Calculated properties

Task: estimate the LAK result for Cl on O's site in a stack of orthorhombic Hf0.5Zr0.5O2 between TiN(111) electrodes with 5.6 more O per nm² (1.5 Å from the electrode's outer plane at interface 1, at a site bonded to 2 Hf + 3 Ti, 6.3×10¹³ per cm²) (remark: one site in one model; the oxide holds a little charge at the Fermi level; only its sign was checked against measurements).
Answer: shift of the electron barrier (positive if the effective work function rises) -0.05 eV

Task: estimate the rev-vdW-DF2 result for CH4 adsorbed on the clean Al(111) surface (molecularly adsorbed at 0.91 per nm²) (remark: the same calculation in r2SCAN+rVV10 missed its lab check).
Answer: adsorption energy (negative if bound) -0.11 eV

Task: estimate the ωB97X-D3(BJ) result for the reactant-side complex on the gas-phase abstraction pathway from AlH(CH3)2 + H to Al(CH3)2 + H2 (2S+1 = 2).
Answer: Al-H distance (bond that the reaction breaks) 1.71 Å, Al-H Mayer bond order (bond that the reaction breaks) 0.62, H-H distance (bond that the reaction forms) 1.32 Å and H-H Mayer bond order (bond that the reaction forms) 0.21

Q: What does transition-state theory on HSE06-D3(BJ)//r²SCAN+rVV10 give for B2H6 adsorbed on amorphous Si2N2O with 1.7 NH2, 3.4 OH and 3.4 NH per nm² (1.18 nm² cell, gas at 10 Pa) (remark: not checked against measurements; one patch of a glass that a learned potential made; the slab has a lower form)?
A: The log10 of the equilibrium fractional coverage by the intact molecule, ignoring reactions (250 °C) is -7.3.

Q: What does HSE06-D3(BJ)//r²SCAN+rVV10 give for the reaction O-H* + SiMe2(NMe2)2 → O-SiMe2(NMe2)* + HNMe2 (SiMe2(NMe2)2 = bis(dimethylamino)dimethylsilane) on β-Si3N4(0001) with 6.0 × 10¹⁴ cm⁻² OH and 6.0 × 10¹⁴ cm⁻² NH (simulation cell cross-section 1.50 nm²) (remark: r2SCAN+rVV10 missed its lab check on barriers; a lower path may exist; the slab has a lower form)?
A: The activation barrier (from the adsorbed state) is 0.79 eV and the transition-state energy (relative to the separated reactants) is -0.22 eV.

Task: estimate the LDA result for rutile-type TiO2 (epitaxial (111) film fully strained on an IrO2 substrate, monoclinic Cm, parent rutile axes a ≤ b, monodomain, 0 K, strain held fixed) (remark: the same calculation in r2SCAN+rVV10 missed its lab check; a very soft mode makes the permittivity uncertain normal to the film; functionals disagree on whether it's polar; its symmetry isn't settled; undoped rutile TiO2 comes out much too soft).
Answer: lowest principal static permittivity 75.2, middle principal static permittivity 168 and lower bound on the highest principal static permittivity 620

Q: What does r²SCAN give for a Ga atom (with a share of the trapped electrons; neighbours O at 1.88, 1.88 and 1.94 Å; nearest metal Ga at 2.58 Å; 1.59 Å from the defect) at an O vacancy (charge 0; the missing O was bonded to 1 In and 2 Ga; nearest metals Ga at 1.5 Å, Ga at 1.6 Å, In at 2.3 Å, In at 3.5 Å and Ga at 3.6 Å) in amorphous In-Ga-O with In:Ga = 1:1 (remark: a learned potential made the glass; includes a lasting rearrangement of the glass)?
A: The gain of s electrons in the atom's sphere (relative to the same atom without the defect) is 0.07.

Q: What does r²SCAN give for interstitial O in amorphous In-Ga-Zn oxide (In:Ga:Zn = 2:1:3) (at a site where it rests at charge 0 as a peroxide ion, with O bonded to Zn at 1.99 Å, Zn at 2.01 Å, Zn at 2.41 Å, and O bonded to Zn at 2.05 Å, Zn at 2.18 Å, In at 2.27 Å) (remark: a learned potential made the glass; not checked against measurements, and a related check on crystals missed; a single hole may be bound too weakly; one site in one model; includes a lasting rearrangement of the glass)?
A: The effective correlation energy U is -0.07 eV.

Task: estimate the ωB97M-V//ωB97X-D3(BJ) result for gaseous SiH3Br (name: bromosilane).
Answer: vertical ionization energy 10.78 eV and adiabatic ionization energy 10.47 eV

Task: estimate the HISS result for fluorine incorporated in place of oxygen in an amorphous oxide of In, Ga and Zn in the atomic ratio 4:2:3 (original O coordination: 1 Ga at 1.88 Å, 2 Zn at 2.05 and 2.06 Å, 1 In at 2.41 Å, electron chemical potential at the CBM, referred to half a molecule each of F2 and O2) (remark: a learned potential made the glass; not checked against measurements; one site in one model).
Answer: formation energy (charge +1) -0.05 eV and formation energy (charge -1) 0.53 eV

Task: estimate the harmonic transition-state theory on RPBE//rev-vdW-DF2 result for the Br-transfer step from adsorbed AlBr3 to the W(110) surface, AlBr3* → AlBr2* + Br* (remark: a bond is so stretched that an adsorbate may be little more than its pieces).
Answer: log10 of the backward rate constant in s⁻¹ (300 °C, per site at unit coverages) 5.5

Task: estimate the PBE0-D3(BJ)//ωB97X-D3(BJ) result for the gas-phase reaction WCl5 + Si(OH)(CH3)(OSiH3)2 → W(OSi(CH3)(OSiH3)2)Cl4 + HCl (second reactant: a molecular model of a silanol beside a methyl; surface modeled: a low-k organosilicate) (remark: not checked against measurements; strong spin-orbit coupling is left out).
Answer: reaction enthalpy at 298 K -55.0 kJ/mol

Task: estimate the LC-ωPBE + transition-state theory with a kT/h prefactor result for near-interface regular Si–O bond, a-SiO2 on a-InGaZnO4 (0.4 Å into the amorphous InGaZnO4 from interface 1, total charge 0, reaction: among the atoms of Si-O + a free H atom, a step that breaks In-O, In-O and Zn-O and forms In-O, Zn-O, Zn-O and O-H) (remark: one path at one site in one model; a more direct path may be much lower; not checked against measurements).
Answer: log10 of the zero-point-corrected forward rate per second (at 125 °C) 9.2 and log10 of the zero-point-corrected forward rate per second (at 400 °C) 10.9

Task: estimate the PBE0-D3(BJ)//ωB97X-D3(BJ) result for the gas-phase dissociative electron attachment e⁻ + SiCpF → SiCp + F⁻ (remark: not checked against measurements).
Answer: thermochemical threshold energy at 0 K 2.88 eV

Task: estimate the r²SCAN result for Co at the Σ11 (113)[1-10] symmetric tilt grain boundary in fcc Ir (substituting for Ir 1.3 Å from the boundary plane, one solute atom per 0.86 nm²) (remark: this method missed its lab check).
Answer: segregation energy from a substitutional site in bulk Ir (negative if bound) -0.12 eV

Task: estimate the HSE06 result for interstitial Cl inside the layer in free-standing monolayer BiOCl (remark: the same atoms are lower as another defect; such values missed their lab check).
Answer: transition level above valence band (+1/0) 2.50 eV, transition level below conduction band (+1/0) 1.27 eV, transition level relative to the vacuum level (+1/0) -5.68 eV, transition level above valence band (0/-1) 3.79 eV, transition level below conduction band (0/-1) -0.02 eV and transition level relative to the vacuum level (0/-1) -4.39 eV